MgZnGeSi2O8 [Cm, No. 8]
functional: r²SCAN
mixing enthalpy with respect to C2/m Zn2GeSi2O8 and C2/m Mg2GeSi2O8: 0.381 meV per atom